Simulation summary

r²SCAN+D3(BJ)-ATM gives tetragonal magnesium cadmium zinc oxide Mg2CdZnO4 (space group #111) a volume of 13 Å^3/atom.
HSE gives rhombohedral Pb2Ge2STe3 (space group #160) (ε_biax = +2.4% in the (0001) plane) an out-of-plane strain normal to (0001) of -2.570 %.
GGA-PBEsol gives tetragonal TbSCl (space group #129) a magnetic moment per atom of 2.0 Bohr magnetons per atom.
GGA-PBEsol predicts that hexagonal Ti-Cu compound TiCu3 (space group #194) (at the lattice parameters of TiRh3) has an e-ph resistivity at 300 K (I ∥ ab) of 49.47 uOhm cm, a c-axis ρ_e-ph at 300 K of 78.47 uOhm cm, an electron-phonon coupling strength λ of 0.686 and a mean free path of electrons at 300 K of 2.037 nm.
MS2 gives cubic lithium scandium rhodium antimonide LiScRhSb (space group #216) a formation energy per atom of -0.9 eV per atom.
rev-vdW-DF2 gives trigonal yttrium gallium selenide YGaSe3 (space group #156) a lowest zone-center optical phonon frequency (negative if imaginary) of 38.42 cm^-1.
AM05 predicts that Ca2MgZn3 (space group R-3m) has a calculated energy band gap of 0.0 eV.
HSE06+D3 predicts that orthorhombic SiS2 ([100] axis strained by +3%, remaining dimensions unchanged) has a calculated smallest valence-to-conduction band gap at the same k-point of 4.520 eV.